First-principles data

- CdZn2TeBr4 (I-4m2): Meep, on r2SCAN with the gap of HSE06 wire-grid extinction ratio at 193 nm 44.3 dB, wire-grid transmittance at 193 nm 28 %
- CaZn₂N₂ (P3̄m1), gap: HSE06, wavelength: 193, period: 100, width: 30, height: 150: an index that was given by hand (remark: with an index that was given by hand) wire-grid extinction ratio at 193 nm 59.8 dB, wire-grid transmittance at 193 nm 28 %, film's refractive index n at 193 nm 2.20, film's extinction coefficient k at 193 nm 1.17
- GaNbO₄ (gallium orthoniobate) (C2/m): Meep, on r2SCAN with the gap of HSE06 wire-grid extinction ratio at 193 nm 41.6 dB, wire-grid transmittance at 193 nm 18 %
- Nd₂HPO₂ (Cmcm): Meep, on r2SCAN+D4 with the gap of HSE06 wire-grid extinction ratio at 193 nm 36.6 dB, wire-grid transmittance at 193 nm 20 %
- Al₄Ti₃SnTa₂Nb₂O₂₄ (Pm): Meep, on r2SCAN with the gap of HSE06 wire-grid extinction ratio at 193 nm 54.2 dB, wire-grid transmittance at 193 nm 28 %
- SrYNiH₅ (P2₁/m): Meep, on r2SCAN with the gap of HSE06 wire-grid extinction ratio at 193 nm 33.0 dB, wire-grid transmittance at 193 nm 28 %
- ZnIn2SnN4 (Pmn21), gap: HSE06, wavelength: 193, period: 100, width: 30, height: 150: an index that was given by hand (remark: a lower bound, with an index that was given by hand) wire-grid extinction ratio at 193 nm 64.4 dB
- Mg₅ZrTa₂N₈ (P1): Meep, on r2SCAN with the gap of HSE06 wire-grid extinction ratio at 193 nm 39.6 dB, wire-grid transmittance at 193 nm 28 %
- La₇Mg₂N₈ (P3̄m1): Meep, on r2SCAN wire-grid extinction ratio at 193 nm 37.4 dB, wire-grid transmittance at 193 nm 26 %
- gamma-lithium orthothiophosphate, gap: G0W0, wavelength: 193, period: 100, width: 30, height: 150: Meep, on r2SCAN+rVV10 with the gap of G0W0@r2SCAN wire-grid extinction ratio at 193 nm 11.9 dB, wire-grid transmittance at 193 nm 28 %
- La₂HPO₂ (Cmcm): Meep, on r2SCAN+D4 with the gap of HSE06 wire-grid extinction ratio at 193 nm 37.4 dB, wire-grid transmittance at 193 nm 22 %
- ordered PtSe₀.₅S₀.₅ (P4̄m2): Meep, on r2SCAN with the gap of HSE06 wire-grid extinction ratio at 193 nm 33.4 dB, wire-grid transmittance at 193 nm 26 %
- Ga2Al3SI9 (P1): Meep, on r2SCAN with the gap of HSE06 wire-grid extinction ratio at 193 nm 51.2 dB, wire-grid transmittance at 193 nm 28 %
- CaSb2O4 (P42/mbc): Meep, on r2SCAN with the gap of HSE06 wire-grid extinction ratio at 193 nm 21.4 dB, wire-grid transmittance at 193 nm 35 %
- BaRe₂O₆ (Pbam): Meep, on r2SCAN wire-grid extinction ratio at 193 nm 8.7 dB, wire-grid transmittance at 193 nm 50 %
- HgAsO₂ (P2₁/c), gap: G0W0, wavelength: 193, period: 100, width: 30, height: 150: Meep, on r2SCAN+rVV10 with the gap of G0W0@r2SCAN wire-grid extinction ratio at 193 nm 35.0 dB, wire-grid transmittance at 193 nm 24 %
- Zn5CrSn5N12 (Pc): Meep, on r2SCAN with the gap of HSE06 wire-grid extinction ratio at 193 nm 45.7 dB, wire-grid transmittance at 193 nm 27 %
- AlHfNbO₆ (P4₂nm), gap: HSE06, wavelength: 193, period: 100, width: 30, height: 150: Meep, on r2SCAN with the gap of HSE06 wire-grid extinction ratio at 193 nm 26.2 dB, wire-grid transmittance at 193 nm 28 %
- CoMn5S4 (Pm): Meep, on r2SCAN with the gap of HSE06 wire-grid extinction ratio at 193 nm 32.6 dB, wire-grid transmittance at 193 nm 27 %
- LiCuInI₃ (Cmcm): Meep, on r2SCAN with the gap of HSE06 wire-grid extinction ratio at 193 nm 29.0 dB, wire-grid transmittance at 193 nm 27 %
- GeClF (P2₁3): Meep, on r2SCAN with the gap of HSE06 wire-grid extinction ratio at 193 nm 43.2 dB, wire-grid transmittance at 193 nm 28 %